First-principles data

* am-InGaZnO4, O vacancy (charge +1; the missing O was bonded to 2 In and 1 Zn; nearest metals In at 1.9 Å, In at 1.9 Å, Zn at 2.9 Å, Zn at 3.4 Å and Ga at 3.6 Å): LAK on r2SCAN geometries (remark: not checked against measurements; a learned potential made the glass; this form is never the stable one in HSE06) square root of the second central moment of the full EPR spectrum due to In, Ga and H hyperfine interactions 253.8 mT, rms width of the whole ESR spectrum from In, Ga and H hyperfine coupling with the dominant nucleus omitted 111.9 mT, spin PR (fraction of the ~170-atom supercell) 0.046